| Crystal | Case | Functional | Remark | Result |
|---|---|---|---|---|
| Bi at the fcc Cu Σ19(331)[11̄0] symmetric tilt grain boundary | one solute atom per 1.11 nm² | r²SCAN | only its sign was checked against measurements | Rice-Wang change in the work of separation per solute atom (negative if embrittling) (solute at its most stable site on either fracture surface) -2.24 eV; change in the work of separation per area (solute at its most stable site on either fracture surface) -0.32 J/m² |
| Y at the Mo(001)/TiN(001) coincidence interface | one solute atom per 0.79 nm², matched at 8:9 surface cells, rotated by 45°, TiN strained by -0.7% and -0.7% | r²SCAN | this method missed its lab check; an idealized interface, with no sites tried inside the TiN; may not be fully relaxed | Rice-Wang change in the work of separation per solute atom (negative if embrittling) (solute on the Mo fracture surface) -1.11 eV; change in the work of separation per area (solute on the Mo fracture surface) -0.22 J/m² |
| Si at the Σ13 symmetric tilt grain boundary of bcc W with boundary plane (510) and tilt axis [001] | one solute atom per 0.77 nm² | GGA-PBEsol | only its sign in r2SCAN was checked against measurements | Rice-Wang change in the work of separation per solute atom (negative if embrittling) (solute at its most stable site on either fracture surface) -0.93 eV |